Simulation summary

[r²SCAN] Au₂Mg₂SrGe₂ [R3̄m]: Mg quadrupolar coupling magnitude = 2.74 MHz, highest nuclear quadrupole resonance frequency of magnesium = 0.821 MHz, zz component of the Ge electric-field-gradient tensor in its principal axis system = 2.33 ×10²¹ V/m², EFG asymmetry (Ge) = 0.00, Ge quadrupolar coupling magnitude = 11.0 MHz, highest nuclear quadrupole resonance frequency of germanium = 1.84 MHz
[r²SCAN] ScNbFeRu [P4mm]: log-log slope of magnetic moment versus volume = 3.25, bulk modulus −V(∂P/∂V) = 161 GPa
[r²SCAN] GaZnAuPd [F4̄3m]: DOS at E_F = 0.28 per eV per atom
[r2SCAN+rVV10] C₁₆H₁₅BrCl₃NO₂ [P1̄]: mean Bader charge on carbon atoms = 0.15 e, mean Bader charge on hydrogen atoms = 0.13 e, mean Bader charge on oxygen atoms = -1.18 e, mean Bader charge on nitrogen atoms = -1.36 e, mean Bader charge on bromine atoms = -0.12 e, mean Bader charge on chlorine atoms = -0.19 e